{"compound": "Ga2O3 in the amorphous phase", "system": "O atom (bonded to 3 Ga; 2.79 Å from the defect) at an O vacancy holding one H (charge +1; as H on metal; the missing O was bonded to 3 Ga; nearest metals Ga at 1.9 Å, Ga at 1.9 Å, Ga at 2.2 Å, Ga at 3.2 Å and Ga at 3.4 Å)", "method": "HSE06 on r2SCAN geometries", "remark": "such values missed their lab check; a learned potential made the glass", "oxygen-17 quadrupolar coupling C_Q [MHz]": 6.17}
{"compound": "the reaction TaCl5* → TaCl4* + Cl* on Al-terminated Al3Ta(110) precovered with 7.2 Cl per nm²", "system": "1.4 nm² cell", "method": "harmonic transition-state theory on r2SCAN+rVV10//rev-vdW-DF2", "remark": "the same calculation in rev-vdW-DF2 missed its lab check on clean surfaces' barriers; the barrier may be far too high, as the path may not begin at the reactant's lowest pose; the surface itself rearranges; counts from the reactant's rearranged layer; may include a further rebuilding of the surface; DFT didn't follow the whole path; may be too fast, as any rise to the separated fragments isn't counted", "log10(s_r) at 300 °C, with s_r the reactive sticking coefficient without blocking by the layer": -10.2}